DFT results

| crystal | space group | case | method | remark | result |
|---|---|---|---|---|---|
| TiAl3-type HfGa₃ | - | DFT-r2SCAN optimised crystal structure | r²SCAN with spin–orbit coupling + Boltzmann transport with a constant relaxation time | the same calculation in r2SCAN missed its lab check on Hall coefficients for a constant mean free path; the mean Hall coefficient's sign depends on the scattering that is assumed | ordinary weak-field Hall coefficient at 295 K (negative if electron-like) (field along a) -0.433 ×10⁻¹⁰ m³/C; ordinary weak-field Hall coefficient at 295 K (negative if electron-like) (field along c) 0.563 ×10⁻¹⁰ m³/C; ordinary weak-field Hall coefficient at 295 K (negative if electron-like) (averaged over directions) -0.101 ×10⁻¹⁰ m³/C |
| Ru₂Al₃ | No. 139 | - | RPBE + Boltzmann transport | the same calculation in r2SCAN missed its lab check | phonon-limited resistivity at 373 K (along a) 9.43 μΩ cm; phonon-limited resistivity at 373 K (along c) 32.8 μΩ cm; phonon-limited resistivity at 373 K (averaged over directions) 12.4 μΩ cm |
| amorphous In-Ga-O with In:Ga = 1:2 | - | Ga atom (bonded to 5 O at 1.87 to 2.10 Å), defect-free, melt-quenched sample 1 | LAK on r²SCAN geometries | such values missed their lab check; a learned potential made the glass | quadrupole coupling C_Q of ⁷¹Ga -23.3 MHz |
| low-density a-InGaZnO₄ model with ρ = 5.24 g·cm⁻³ | - | Zn atom (bonded to 4 O; 3.59 Å from the defect) at an O vacancy (charge 0; the missing O was bonded to 2 In and 1 Zn; nearest metals In at 1.6 Å, In at 1.7 Å, Zn at 2.2 Å, Ga at 3.2 Å and Zn at 3.3 Å) | DFT-r2SCAN | such values missed their lab check; a learned potential made the glass | quadrupole coupling C_Q of ⁶⁷Zn 24.4 MHz; field-gradient asymmetry η 0.40 |